With ωB97M-V/C-PCM//B3LYP-D4, we obtain for the Ge(GeH3)(SiH3)(OH)-SiH3 + HO2⁻ reaction in aqueous solution (Ge–Si bond oxidation, SiGe cluster model) (3 further explicit waters, etchant at 1 mol/L, multistep oxidation) (remark: this method missed its lab check) a free energy of the pre-reaction complex with respect to the isolated reactants at 25 °C of 5.9 kJ/mol, a free energy of the Si–O bond-forming transition state TS1 relative to the isolated reactants at 25 °C of 25.4 kJ/mol, a relative Gibbs free energy of Int1 (bond unbroken, 25 °C, separated reactants = 0) of -4.2 kJ/mol, a ΔG‡(TS2) with respect to the separated reactants for Ge–Si bond scission at 25 °C of 11.8 kJ/mol, a free-energy change at 25 °C from the separated reactants to the second intermediate (in which the bond is broken and the site left vacant) of -26.6 kJ/mol and a Gibbs energy of the third transition state relative to the separated reactants (Ge-O forms and O-O breaks, 25 °C) of 19.0 kJ/mol. Calculations on neutral Ga–As bond hydrolysis in Ga(OH)2(H2O)–AsH2 (GaAs cluster model) in water (no further explicit waters, etchant at 1 mol/L, hydrolysis) with DLPNO-CCSD(T)/CBS//B3LYP-D4 plus ωB97M-V/SMD solvation (remark: this method missed its lab check; includes the metal's uptake of water; the metal may hold too few waters) yield a free energy of the pre-reaction complex with respect to the isolated reactants at 25 °C of 10.8 kJ/mol, a Gibbs energy of the first transition state relative to the separated reactants (2 H transfers, 25 °C) of 107.4 kJ/mol, a G(intermediate) − G(separated reactants) at 25 °C (bond intact, no new metal-bound group other than water) of 31.4 kJ/mol and a ΔG of the product complex vs. separated reactants (25 °C) of 20.2 kJ/mol. Calculations on Si–N bond cleavage by aqueous HF2⁻ in the silicon nitride cluster model SiF3-NHSiH3 (no further explicit waters, etchant at 1 mol/L, associative path) with LC-ωPBE-D3(BJ)/SMD//B3LYP-D4 (remark: this method missed its lab check; with so few waters the separated reactants lie too high, so the etchant seems too reactive) yield a free energy of the pre-reaction complex with respect to the isolated reactants at 25 °C of 14.5 kJ/mol, a free energy of the Si–F bond-forming transition state TS1 relative to the isolated reactants at 25 °C of 20.0 kJ/mol, a relative free energy ΔG of the adduct IM1 at 25 °C (separated reactants taken as zero) of -25.9 kJ/mol, a G_rel of the second TS (H transfer and Si–F bond formation, 25 °C, zero at the isolated reactants) of 9.7 kJ/mol, a free energy of intermediate 2 (an adduct) with respect to the isolated reactants at 25 °C of -94.9 kJ/mol and a ΔG of the product complex vs. separated reactants (25 °C) of -66.0 kJ/mol. Calculations on the aqueous oxidation of the Si-H bond of SiH3-H by HO2⁻ (3 further explicit waters, etchant at 1 mol/L, multistep oxidation) with LC-ωPBE-D3(BJ)/SMD//B3LYP-D4 (remark: this method missed its lab check) yield a free energy of the pre-reaction complex with respect to the isolated reactants at 25 °C of 13.2 kJ/mol, a free energy of the Si–O bond-forming transition state TS1 relative to the isolated reactants at 25 °C of 36.4 kJ/mol, a relative Gibbs energy of the intermediate adduct (25 °C, separated reactants taken as zero) of 24.1 kJ/mol, a second transition-state free energy at 25 °C for oxygen–hydrogen bond formation with hydrogen transfer and cleavage of the Si–H and O–O bonds, referenced to infinitely separated reactants of 102.9 kJ/mol and a ΔG of the product complex vs. separated reactants (25 °C) of -418.4 kJ/mol. With r2SCAN-D4/SMD//B3LYP-D4, we obtain for the Ge–N hydrolysis step in wet etching of surface-oxidized germanium nitride by pure water (Ge(OH)3-NHGe(OH)3 cluster) (3 further explicit waters, in pure water, associative path) (remark: this method missed its lab check) a free energy of the pre-reaction complex with respect to the isolated reactants at 25 °C of -1.2 kJ/mol, a free energy of the Ge–O bond-forming transition state TS1 relative to the isolated reactants at 25 °C of 44.8 kJ/mol, a relative free energy ΔG of the adduct IM1 at 25 °C (separated reactants taken as zero) of 29.5 kJ/mol, a relative Gibbs energy of TS2 (2 H transfers, 25 °C, separated reactants = 0) of 27.8 kJ/mol, a free energy of intermediate 2 (an adduct) with respect to the isolated reactants at 25 °C of -10.1 kJ/mol and a TS3 free energy vs. free reactants (Ge-N bond rupture, 25 °C) of 6.0 kJ/mol. With ωB97M-V/SMD//B3LYP-D4, we obtain for the wet-etch reaction in which aqueous HF2⁻ breaks the Si-Si bond of silicon modeled as a Si(OH)3-SiH3 cluster (3 further explicit waters, etchant at 1 mol/L, associative path) (remark: this method missed its lab check) a free energy of the pre-reaction complex with respect to the isolated reactants at 25 °C of 9.6 kJ/mol, a free energy of the Si–F bond-forming transition state TS1 relative to the isolated reactants at 25 °C of 46.7 kJ/mol, a relative Gibbs energy of the intermediate adduct (25 °C, separated reactants taken as zero) of 27.1 kJ/mol, a ΔG(separated reactants → TS2) at 25 °C (H transfer with Si–Si bond breaking) of 45.9 kJ/mol and a ΔG of the product complex vs. separated reactants (25 °C) of -124.6 kJ/mol. With ωB97M-V/C-PCM//B3LYP-D4, we obtain for the aqueous cleavage of the Al-F bond of [AlF(H2O)4-F]⁺ by F⁻ (3 further explicit waters, etchant at 1 mol/L, a path on which the metal first binds the new group) (remark: this method missed its lab check) a free energy of the pre-reaction complex with respect to the isolated reactants at 25 °C of -32.2 kJ/mol, a free energy of the Al–F bond-forming transition state TS1 relative to the isolated reactants at 25 °C of 9.6 kJ/mol, an intermediate free energy referenced to the free reactants (bond not yet broken, entering group other than water bonded to the metal, 25 °C) of -61.0 kJ/mol, a ΔG‡(TS2) with respect to the separated reactants for Al–F bond scission at 25 °C of 9.9 kJ/mol and a ΔG of the product complex vs. separated reactants (25 °C) of -34.3 kJ/mol. With PBE0-D3(BJ)/SMD//B3LYP-D4, we obtain for the aqueous cleavage of the Si-H bond of Si(GeH3)(SiH3)2-H (a cluster model of SiGe) by water (3 further explicit waters, in pure water, associative path) (remark: this method missed its lab check) a free energy of the pre-reaction complex with respect to the isolated reactants at 25 °C of 22.4 kJ/mol, a relative Gibbs energy of the intermediate adduct (25 °C, separated reactants taken as zero) of 111.8 kJ/mol, a Gibbs free energy of TS2 (Si–H cleavage and 2 H transfers) relative to the separated reactants at 25 °C of 127.8 kJ/mol and a ΔG of the product complex vs. separated reactants (25 °C) of -16.4 kJ/mol.